DFT results

1. Ni₇V (No. 225): vdW-DF-cx DOS near EF (about ±0.2 eV) 1.328 states/eV per atom, near-EF spin polarization -32.11 %, maximum site-projected spin moment 0.449 μ_B